First-principles data

Calculations on a neutral H interstitial in SrAlSi2 (space group P-3m1) (32-atom cell) with PBEsol yield a density of electronic states g(E) within roughly 0.4 eV on either side of the Fermi level of 0.219 states/eV per atom.
Calculations on the titanium niobium tungsten carbide TiNb<sub>4</sub>WC<sub>4</sub> (space group P-1) with r²SCAN+SOC yield a density of electronic states g(E) within roughly 0.4 eV on either side of the Fermi level of 0.390 states/eV per atom.
Calculations on the neutral Li<sub>i</sub> defect in Ga<sub>3</sub>Al<sub>5</sub>N<sub>7</sub>As (space group Cm) (supercell size: 32 atoms) with v2-sregTM (remark: doubtful: the cell may not be fully relaxed) yield a density of electronic states g(E) within roughly 0.4 eV on either side of the Fermi level of 0.101 states/eV per atom.
With PBEsol, we obtain for the Ta-Mn-Co-Ga compound TaMnCoGa (space group F-43m) a density of electronic states g(E) within roughly 0.4 eV on either side of the Fermi level of 0.505 states/eV per atom, a G<sub>Hill</sub> of 118.0 GPa, a VRH Young's modulus of 303.2 GPa, a C11 of 374.6 GPa, a C12 of 165.6 GPa and a C44 of 128.0 GPa.
Calculations on the Sc-Ti-Ir compound ScTiIr (space group P31m) with LDA yield a density of electronic states g(E) within roughly 0.4 eV on either side of the Fermi level of 1.051 states/eV per atom.
Calculations on ZrCo4Ge6 (space group I-42m) with HSE06 yield a density of electronic states g(E) within roughly 0.4 eV on either side of the Fermi level of 0.402 states/eV per atom.
With mBEEF, we obtain for the Au<sub>Ni</sub> defect in copper nickel phosphide CuNiP (space group F-43m) (substitution level 1/8) a density of electronic states g(E) within roughly 0.4 eV on either side of the Fermi level of 0.566 states/eV per atom.
Calculations on a neutral Xe interstitial in CsTe2O6 (space group Fd-3m) (36-atom cell) with r²SCAN+D3(BJ)-ATM (remark: doubtful: the cells may differ in a second way, such as a distortion that only some of them made, so their differences needn't come from the stated change) yield a density of electronic states g(E) within roughly 0.4 eV on either side of the Fermi level of 0.011 states/eV per atom.